Benchmark for ScI3 (R-3)

Density: lab: 4.7 g/cm³; 4.65 g/cm³ | calculated: HSE06+D3 4.405 g/cm³; vdW-DF-cx 4.8 g/cm³; r2SCAN+D4 4.55 g/cm³; r2SCAN+D3(BJ) 4.618 g/cm³; r2SCAN+rVV10 4.66 g/cm³
Lattice constant a: lab: 7.149 Å (BiI3 type); 7.135 Å (BiI3 type) | calculated: r2SCAN+D3(BJ) 7.191 Å; HSE06+D3 7.244 Å
Formation energy: lab: -531.7 kJ/mol, or -1.378 eV/atom (formation enthalpy, 298 K) | calculated: r2SCAN+D4 -1.448 eV/atom; r2SCAN+rVV10 -1.437 eV/atom; r2SCAN+D3(BJ)-ATM+SOC -1.707 eV/atom; HSE06+D3 -1.425 eV/atom; vdW-DF-cx -1.272 eV/atom; r2SCAN+D3(BJ) -1.728 eV/atom; rVV10 -1.639 eV/atom; the RPA on formation and cohesion (on r2SCAN's orbitals) -1.44 eV/atom; MACE-MPA-0+D3(BJ) (machine-learned potential) -1.624 eV/atom
Cohesive energy: lab: 3.23 eV per atom (heats of formation) | calculated: r2SCAN+rVV10 3.58 eV/atom; diffusion Monte Carlo on cohesion (with LDA's fixed nodes) 3.4 eV/atom; the RPA on formation and cohesion (on r2SCAN's orbitals) 3.31 eV/atom
Lattice constant c: lab: 20.401 Å (BiI3 type); 20.36 Å (BiI3 type) | calculated: HSE06+D3 21.18 Å; r2SCAN+D3(BJ) 20.51 Å